DFT results

An atomically thin sheet of 3R-tungsten disulphide (space group No. 160) (2 layers) was studied in PBE+D3(BJ), where its average distance from each atom to its closest neighbor equals 2.409 Å, its z_max − z_min of the atomic positions equals 9.216 Å and its average interlayer distance d equals 6.065 Å.

a Ga5As4Sb(11-20) slab (space group No. 160) (6.1 Å film) was studied in PBEsol, where its average distance from each atom to its closest neighbor equals 2.466 Å, its geometric slab thickness excluding atomic radii equals 4.938 Å and its shortest interatomic distance equals 2.429 Å.

An atomically thin sheet of BiSb3Se2S4 was studied in PBEsol, where its average distance from each atom to its closest neighbor equals 2.682 Å, its z_max − z_min of the atomic positions equals 6.712 Å, its a equals 3.933 Å, its lattice constant b equals 6.852 Å and its mean S–neighbor distance (3 nearest neighbors) equals 2.681 Å.

Within PBE, a MnNiAl2(110) slab (space group No. 123) (9.9 Å film) is found to have an average distance from each atom to its closest neighbor of 2.484 Å, a geometric slab thickness excluding atomic radii of 8.121 Å and a shortest interatomic distance of 2.421 Å.

Within PBEsol, the (100) face of tantala (Ta2O5) (space group No. 59) (3.8 Å film) is found to have an average distance from each atom to its closest neighbor of 1.884 Å, a geometric slab thickness excluding atomic radii of 2.243 Å and a shortest interatomic distance of 1.821 Å.

an InGa2AsSb2(11-20) slab (space group No. 156) (8.8 Å film) was studied in PBE, where its average distance from each atom to its closest neighbor equals 2.616 Å, its geometric slab thickness excluding atomic radii equals 7.740 Å and its shortest interatomic distance equals 2.461 Å.

a NbW3(010) slab (space group No. 65) (4.5 Å film) was studied in PBEsol, where its average distance from each atom to its closest neighbor equals 2.591 Å, its geometric slab thickness excluding atomic radii equals 2.368 Å and its shortest interatomic distance equals 2.529 Å.

a HfZr2TiN2(010) slab (space group No. 38) (7.6 Å film) was studied in PBEsol, where its average distance from each atom to its closest neighbor equals 2.147 Å, its geometric slab thickness excluding atomic radii equals 6.569 Å and its shortest interatomic distance equals 2.100 Å.

The (0001) surface of AgMg3 (space group P63/mmc) (4.9 Å film) was studied in PBEsol, where its average distance from each atom to its closest neighbor equals 2.885 Å, its geometric slab thickness excluding atomic radii equals 2.525 Å and its shortest interatomic distance equals 2.885 Å.

LiCd3 (space group No. 221) was studied in PBE (remark: doubtful), where its average distance from each atom to its closest neighbor equals 3.086 Å and its mean Li–neighbor distance (12 nearest neighbors) equals 3.086 Å.

The (11-20) face of nickel trialuminide (NiAl3) (space group No. 166) (8.5 Å film) was studied in PBEsol, where its average distance from each atom to its closest neighbor equals 2.472 Å, its geometric slab thickness excluding atomic radii equals 7.060 Å and its shortest interatomic distance equals 2.303 Å.

Within PBEsol, an InGaAlP3(11-20) slab (space group No. 156) (4.0 Å film) is found to have an average distance from each atom to its closest neighbor of 2.326 Å, a geometric slab thickness excluding atomic radii of 2.704 Å and a shortest interatomic distance of 2.281 Å.

Within r2SCAN, a Cu2InScO4(11-20) slab (space group No. 164) (4.9 Å film) is found to have an average distance from each atom to its closest neighbor of 1.875 Å, a geometric slab thickness excluding atomic radii of 3.256 Å and a shortest interatomic distance of 1.804 Å.

an ilmenite magnesium metastannate(0001) slab (14.3 Å film) was studied in PBE, where its average distance from each atom to its closest neighbor equals 2.029 Å, its geometric slab thickness excluding atomic radii equals 12.42 Å and its shortest interatomic distance equals 1.913 Å.

Within PBEsol, the (001) face of iron monoboride (FeB) (space group No. 63) (4.4 Å film) is found to have an average distance from each atom to its closest neighbor of 1.929 Å, a geometric slab thickness excluding atomic radii of 2.890 Å and a shortest interatomic distance of 1.802 Å.

The (110) face of zirconium orthosilicate (ZrSiO4) (space group No. 216) (8.8 Å film) was studied in PBE, where its average distance from each atom to its closest neighbor equals 1.681 Å, its geometric slab thickness excluding atomic radii equals 8.729 Å and its shortest interatomic distance equals 1.549 Å.

a CdZn2SSe2(010) slab (space group No. 8) (8.1 Å film) was studied in PBE, where its average distance from each atom to its closest neighbor equals 2.396 Å, its geometric slab thickness excluding atomic radii equals 6.704 Å and its shortest interatomic distance equals 2.284 Å.

a L10 PtZn(110) slab (space group No. 123) (10.2 Å film) was studied in PBE, where its average distance from each atom to its closest neighbor equals 2.665 Å, its geometric slab thickness excluding atomic radii equals 8.319 Å and its shortest interatomic distance equals 2.622 Å.

A (001) film of ZrNi (about 8 Å thick, with Al for the outermost Ni) was studied in PBE, where its average distance from each atom to its closest neighbor equals 2.629 Å, its z_max − z_min of the atomic positions equals 6.731 Å and its substituent–host NN distance in the slab equals 2.722 Å.

Within LDA, a Ta2NbAl9(100) slab (space group No. 12) (6.8 Å film) is found to have an average distance from each atom to its closest neighbor of 2.638 Å, a geometric slab thickness excluding atomic radii of 4.989 Å and a shortest interatomic distance of 2.597 Å.

a Fe2GeSi(100) slab (space group No. 4) (13.7 Å film) was studied in PBE, where its average distance from each atom to its closest neighbor equals 2.346 Å, its geometric slab thickness excluding atomic radii equals 12.62 Å and its shortest interatomic distance equals 2.306 Å.

a BaAlSi(11-20) slab (space group No. 187) (10.7 Å film) was studied in r2SCAN, where its average distance from each atom to its closest neighbor equals 2.811 Å, its geometric slab thickness excluding atomic radii equals 9.472 Å and its shortest interatomic distance equals 2.432 Å.

Within PBEsol, a ScVSi2(010) slab (space group No. 26) (10.1 Å film) is found to have an average distance from each atom to its closest neighbor of 2.467 Å, a geometric slab thickness excluding atomic radii of 9.129 Å and a shortest interatomic distance of 2.346 Å.

Within PBE, the (001) surface of β-GaAlO3 (space group C2/m) (11.2 Å film) is found to have an average distance from each atom to its closest neighbor of 1.837 Å, a geometric slab thickness excluding atomic radii of 9.931 Å and a shortest interatomic distance of 1.780 Å.